{"compound": "Ge2Mg2PSb3", "space_group": "C2", "method": "PBEsol+D3", "E_f [eV per atom]": -0.1}
{"compound": "Li2CaThTe4", "space_group": "P2/m", "system": "neutral Li vacancy (site 1 of 2), 32-atom cell, from the pure elements", "method": "PET-MAD-S 1.6+D3(BJ) (machine-learned potential)", "formation energy E_f [eV]": 2.1}
{"compound": "InNbV4", "space_group": "F-43m", "system": "Vac_In^{×} center, supercell size: 24 atoms, reference: pure elements", "method": "PET-MAD-S 1.6 (machine-learned potential)", "formation energy E_f [eV]": 4.2}
{"compound": "AlSb4SnZr10", "space_group": "C2", "method": "HSE12s", "density of states N(E) averaged over approximately EF ± 0.4 eV [states/eV per atom]": 0.570}
{"compound": "C3Nb2TaTi", "space_group": "R3m", "method": "rMS-RPBEl", "theoretical VBM–CBM gap [eV]": 0.0}
{"compound": "TiZn6Zr5", "space_group": "Cmmm", "system": "V_Zn^{×} center (next to 1 Ti, 6 Zn and 7 Zr), 36-atom supercell", "method": "DFT-HSE06", "density of states N(E) averaged over approximately EF ± 0.4 eV [states/eV per atom]": 0.458}
{"compound": "In2LaPd9", "space_group": "P4/mmm", "method": "DFT-HSE06", "density of states N(E) averaged over approximately EF ± 0.4 eV [states/eV per atom]": 0.369}
{"compound": "wolframite InTaO4", "space_group": "P2/c", "system": "La substituting for Ta, 1 in 4", "method": "DFT-r2SCAN", "net μ_spin per cell [Bohr magnetons]": 2, "highest spin moment of any atom [Bohr magnetons]": 0.372}
{"compound": "Cu3S8Ta2Tl3", "space_group": "P1", "system": "Se_S center (site 1 of 4), on 1 of 16 sublattice sites", "method": "DFT-HSE06", "unit cell dimension a [Å]": 5.621, "b-axis length [Å]": 7.691, "c-axis length [Å]": 10.55, "average nearest-neighbor distance at the 3-coordinate dopant site [Å]": 2.471, "relative change in volume per atom [%]": 0.540}
{"compound": "TiSiC2", "space_group": "Pmc21", "method": "DFT-r2SCAN", "E_f [eV per atom]": -0.3}
{"compound": "Hf3MnZr2", "space_group": "Cmmm", "system": "(100) slab, 4.9 Å thick film", "method": "TM", "remark": "doubtful: it includes the strain energy of another functional's geometry", "surface formation energy [J m-2]": 1.9}
{"compound": "Ni2SeTeY7", "space_group": "Imm2", "method": "AM05", "remark": "doubtful: it includes the strain energy of another functional's geometry", "energy relative to the composition-weighted average of Y7Ni2Te2 and Y7Ni2Se2 in their Imm2 forms [meV atom⁻¹]": 0.960}
{"compound": "VBiO3", "space_group": "Pnma", "system": "(100) surface, 8.4 Å film", "method": "LDA+U", "remark": "doubtful: it includes the strain energy of another functional's geometry", "surface formation energy [J m-2]": 1.4}
{"compound": "Ge2PdY2", "space_group": "P4/mbm", "system": "(100) slab, 6.8 Å thick film", "method": "DFT-PBEsol", "surface formation energy [J m-2]": 1.4}
{"compound": "V7Ru5", "space_group": "Cmmm", "system": "(010) surface, 6.3 Å film", "method": "DFT-HSE06", "density of states N(E) averaged over approximately EF ± 0.2 eV [states/eV per atom]": 0.650}
{"compound": "ordered Hf0.5Zr0.5Zn2", "space_group": "F-43m", "system": "V_Zr^{×} center, supercell size: 24 atoms, reference: pure elements", "method": "PET-OMAD-S (machine-learned potential)", "formation energy E_f [eV]": 2.3}
{"compound": "La2AgAuSi2", "space_group": "C2/m", "method": "MS1", "remark": "doubtful: it includes the strain energy of another functional's geometry", "E_f [eV per atom]": -0.7}
{"compound": "GeTe", "space_group": "P212121", "system": "sheet, 2 layers", "method": "HLE17", "E_vac − E_CBM [eV]": 4.9, "experimental value": "GeTe (R3m): electron affinity = 4.2 eV (2e+20 carriers per cm³, from Al-Al2O3-GeTe junction, tunnelling)"}
{"compound": "rhombohedral BaBiO3", "space_group": "R-3", "system": "K_Bi center (site 2 of 2), on 1 of 8 sublattice sites", "method": "BEEF-vdW", "substitution energy [eV]": 1.2}
{"compound": "AlInLa2Pd4", "space_group": "P-3m1", "method": "DFT-r2SCAN", "mean atomic volume [Å³ per atom]": 21}
{"compound": "AuB2Zr2", "space_group": "Cmmm", "system": "(110) slab, 9.1 Å thick film", "method": "DFT-HSE06", "theoretical VBM–CBM gap [eV]": 0.0}
{"compound": "Cu2Ni5", "space_group": "C2/m", "method": "EAM (force field)", "mean atomic volume [Å³ per atom]": 11}
{"compound": "kesterite-type Cu2Se4SnZn", "system": "Mo_Cu center (site 1 of 2), on 1 of 8 sublattice sites", "method": "optB86b-vdW", "theoretical energy gap between occupied and unoccupied states [eV]": 0.000}
{"compound": "Mo3ReS4Se4", "space_group": "Pmm2", "system": "Se_Mo^{×} center (site 3 of 3), supercell size: 24 atoms, reference: pure elements", "method": "HSE06+D3(BJ)", "remark": "doubtful: it includes the strain energy of another functional's geometry", "formation energy E_f [eV]": 5.9}